Calculated properties

When the removal of one surface atom as ZnF2(g) on initially bare (10-10) surface of wurtzite ZnO, with 3.0 nm⁻² O each replaced by 2 F (1.34 nm² surface cell) is calculated with rev-vdW-DF2//r²SCAN+rVV10 (remark: not checked against measurements; an upper bound), the E_removal (easiest site found, any ligands from the surface) is 3.53 eV. We ran RPBE//r²SCAN+rVV10 on the removal of one surface atom as InBr3(g) on initially clean bixbyite In2O3(111) with 3.4 O atoms per nm² each replaced by 2 Br (1.78 nm² surface cell) (remark: not checked against measurements; a rebuilt layer, which a real surface needn't reach; an upper bound) and found that its E_removal (easiest site found, any ligands from the surface) is 0.61 eV. We ran rev-vdW-DF2//r²SCAN+rVV10 on the removal of one surface atom as NiCl2(g) on initially clean NiSi(010) (Pnma setting, b the shortest axis) after adsorption of 7.1 Cl/nm² (1.13 nm² surface cell) (remark: not checked against measurements; a rebuilt layer, which a real surface needn't reach; an upper bound; the starting surface has a lower form) and found that its E_removal (easiest site found, any ligands from the surface) is 4.43 eV. We ran r²SCAN+rVV10 on the removal of one surface atom as CuCl(g) on Cl adsorbed on clean Cu(100), coverage 1.0 nm⁻² (1.01 nm² surface cell) (remark: not checked against measurements; an upper bound) and found that its E_removal (easiest site found, any ligands from the surface) is 4.59 eV. We ran RPBE//r²SCAN+rVV10 on the removal of one surface atom as SiO(g) on chlorine-terminated (100) surface of Si0.5Ge0.5 in the 2×1 reconstruction, each dimer atom singly capped, following adsorption of 6.5 oxygen atoms per square nanometer (1.23 nm² surface cell) (remark: not checked against measurements; a rebuilt layer, which a real surface needn't reach; an upper bound; one random arrangement of the alloy) and found that its E_removal (easiest site found, any ligands from the surface) is 3.00 eV. We ran HSE06//r²SCAN+rVV10 on the removal of one surface atom as InCl3(g) on InP (110) surface, bare before adsorption, with 2.7 × 10¹⁴ Cl atoms/cm² adsorbed (1.47 nm² surface cell) (remark: not checked against measurements; a rebuilt layer, which a real surface needn't reach; an upper bound) and found that its E_removal (easiest site found, any ligands from the surface) is 3.80 eV. We ran rev-vdW-DF2//r²SCAN+rVV10 on the removal of one surface atom as W(g) on H adsorbed on clean W(110), coverage 7.1 nm⁻² (0.85 nm² surface cell) (remark: not checked against measurements; an upper bound) and found that its E_removal (easiest site found, any ligands from the surface) is 10.18 eV. We ran rev-vdW-DF2//r²SCAN+rVV10 on the removal of one surface atom as GaF(g) on initially bare GaAs(110), after adsorbing 0.7 HF per nm² (1.35 nm² cell) (remark: not checked against measurements; an upper bound) and found that its E_removal (easiest site found, any ligands from the surface) is 1.90 eV. When the removal of one surface atom as SiCl(g) on HCl-covered Si(110):H (one H atop each top-layer Si atom, 0.8 adsorbed HCl per nm²) (1.25 nm² surface cell) is calculated with HSE06//r²SCAN+rVV10 (remark: not checked against measurements; a rebuilt layer, which a real surface needn't reach; an upper bound), the E_removal (easiest site found, any ligands from the surface) is 5.47 eV. We ran rev-vdW-DF2//r²SCAN+rVV10 on the removal of one surface atom as CO2(g) on 4H-SiC(0001), with one H on each top Si atom, after adsorbing 2.0 O per nm² (0.98 nm² surface cell) (remark: not checked against measurements; a rebuilt layer, which a real surface needn't reach; an upper bound; on the hexagonally stacked one of this polytype's two terraces) and found that its E_removal (easiest site found, any ligands from the surface) is 6.73 eV. We ran r²SCAN+rVV10 on the removal of one surface atom as SiF4(g) on β-phase Si3N4(0001) surface carrying 6.0 fluorine atoms and 6.0 NH groups per nm² on which 2.0 nitrogen atoms per nm² have then been exchanged for 3 F apiece (1.50 nm² surface cell) (remark: not checked against measurements; a rebuilt layer, which a real surface needn't reach; an upper bound) and found that its E_removal (easiest site found, any ligands from the surface) is 3.85 eV. We ran RPBE//r²SCAN+rVV10 on the removal of one surface atom as Mo(g) on Cl adsorbed on clean Mo(100), coverage 10.1 nm⁻² (0.79 nm² surface cell) (remark: not checked against measurements; an upper bound; r2SCAN+rVV10's magnetism here may be an artefact) and found that its E_removal (easiest site found, any ligands from the surface) is 6.28 eV.